Simulation summary

Within r²SCAN+SOC, cubic V<sub>7</sub>Ir (#229) is found to have an electronic density of states near the Fermi level (within about 0.2 eV) of 1.180 states/eV per atom. Within DFT-LDA, rhombohedral WHf<sub>2</sub>Si<sub>2</sub>C<sub>5</sub> (#160) is found to have an electronic density of states near the Fermi level (within about 0.2 eV) of 0.263 states/eV per atom. Within TASK, rhombohedral In<sub>4</sub>BN<sub>4</sub>Sb (#160) is found to have an electronic density of states near the Fermi level (within about 0.2 eV) of 0.106 states/eV per atom. Within vdW-DF3-opt1, orthorhombic CaVCrB<sub>6</sub> (#44) is found to have an electronic density of states near the Fermi level (within about 0.2 eV) of 0.389 states/eV per atom.